Simulation summary

| formula | system | theory | remark | E_B(Al 2p3/2) − E_B(substrate Al 2p3/2) [eV] |
|---|---|---|---|---|
| am-Al2O3 with a surface OH concentration of 7.2 per nm² | surface Al atom (bonded to 3 O, and to N of the adsorbate; 0.7 Å below the adsorbate-free surface's top heavy atom) beside intact adsorbed NH, θ = 0.90 nm⁻² | HSE06 ΔSCF on r2SCAN+rVV10 geometries | one small patch, and a learned potential made the glass; the surface is metastable, as it has a lower form; at best metastable, as a reacted form is lower; a bond of the surface opens | 0.08 |